Compound, Space group, System, Theory, E_vac − E_VBM [eV]
orthorhombic Sn4GeSbI(011), "F222, #22", -, r²SCAN, 5.43
monoclinic MgAu2O4(100), "P2_1/c, #14", -, r²SCAN, 5.83
trigonal In2WO4(01-11), "P-3m1, #164", -, r²SCAN, 5.53
tetragonal Li3InP2(101), "P4_2/nmc, #137", -, r²SCAN, 3.84
SiOS, P212121, (001) surface, r2SCAN+D4, 7.17
orthorhombic MgBeSiO4(001), "Pnma, #62", -, r²SCAN, 6.98
hexagonal delafossite CuScO2(10-10), -, -, r²SCAN, 4.91
orthorhombic RbSbTeO6(011), "Imma, #74", -, r²SCAN, 5.07
orthorhombic Ag2CuTaS4(010), "Pmn2_1, #31", -, r2SCAN+rVV10, 5.76
MgNb2O6, P42/mnm, (110) surface, r²SCAN, 7.50
orthorhombic Cu2CdBS3Br(010), "Pmn2_1, #31", -, r²SCAN, 5.28
rhombohedral Mn6TeO12(0001), "R-3, #148", -, r²SCAN, 6.95
hexagonal BaGeO3(11-20), "P6_3cm, #185", -, r²SCAN, 4.42
orthorhombic Sn3TeS5(001), "I2_12_12_1, #24", -, r2SCAN+rVV10, 5.54
anti-B-sesquioxide-type Mg3N2(20-1), -, -, r²SCAN, 3.08
monoclinic ZrMo2N4(010), "Cc, #9", -, r²SCAN, 4.88